AsRuSb in P21/c, monoclinic was studied in r2SCAN meta-GGA, where its average nearest-neighbor distance at the 7-coordinate Ru site equals 2.600 angstrom.